First-principles data

* Ba<sub>3</sub>SrSn<sub>4</sub>O<sub>12</sub> in P-42m, no. 111: DFT-PBE (remark: doubtful: the cell and its end members may not have kept one structure) energy of mixing from SrSnO3 and BaSnO3 in the I4/mcm structure 5.471 meV/atom